Calculated properties

formula & space group & case & functional & remark & result & experimental value \\
\hline
ordered RbK₀.₅Na₀.₅PtC₂ & Cm & - & HSE & - & mean electron mass 0.31 electron masses & - \\
SnGe7C2 & I-4m2 & - & HSE & - & volume 19.1 Å³ per atom & - \\
Gd2S3-type Y2O3 & Pnma & - & B3LYP+SOC & - & theoretical smallest direct gap 4.703 eV & Y2O3 (cubic, Ia-3): band gap = 5.6 eV \\
Ta$_4$ZnGeC$_2$ & P$\bar{6}$m2 & - & PET-OMAD-S (machine-learned potential) & - & elastic constant C44 124.2 GPa; Poisson's ratio (Hill average) 0.286; longitudinal speed of sound in a polycrystal 4.810 km/s; transverse speed of sound in a polycrystal 2.631 km/s; elastic Debye temperature 363.1 K & - \\
Fe$_3$CoSn$_8$ & P422 & - & GGA-PBEsol & doubtful; without LO-TO splitting & top optical phonon 208 cm⁻¹ & - \\
SrY$_3$Zn$_2$ & P4/mmm & using the SrCa$_3$Zn$_2$ cell parameters & HSE03+SOC & - & density of states within about 0.2 eV of the Fermi level 1.108 states/eV per atom & - \\
CaHfN$_2$ & P4/nmm & - & GGA-PBEsol & - & lowest optical phonon at the zone centre (negative if imaginary) -33.19 cm⁻¹; mean electronic relative permittivity 6.770; long-wavelength refractive index (mean over directions) 2.602 & - \\
ordered Sc$_{0.5}$In$_{0.25}$Al$_{0.25}$N & R3m & (0001) plane strained biaxially by +2.25%, remaining dimensions unchanged & AM05 & - & theoretical smallest direct gap 1.630 eV & - \\
PtCuGa$_2$ & I$\bar{4}$m2 & - & GGA-PBEsol & - & density of states within about 0.2 eV of the Fermi level 0.246 states/eV per atom; mean Fermi velocity 7.809 10⁵ m/s; shear modulus (Hill average) 33.82 GPa; Young's modulus (Hill average) 94.69 GPa; elastic constant C11 221.1 GPa; elastic constant C12 140.4 GPa & - \\
ordered Mg$_{0.4}$Cd$_{0.4}$Zn$_{0.2}$Se & Imm2 & - & GGA-PBEsol & - & transverse speed of sound in a polycrystal 1.903 km/s; elastic Debye temperature 214.8 K & - \\
TaNb$_2$Al$_9$ & Fmmm & - & PET-MAD-S 1.6 (machine-learned potential) & - & shear modulus (Hill average) 98.89 GPa; Young's modulus (Hill average) 234.4 GPa; Poisson's ratio (Hill average) 0.185; longitudinal speed of sound in a polycrystal 6.906 km/s; transverse speed of sound in a polycrystal 4.292 km/s; elastic Debye temperature 562.3 K & - \\
gamma-InSe & - & pressure: 4 GPa & r²SCAN+D3(BJ) & - & change in volume -9.888 % & - \\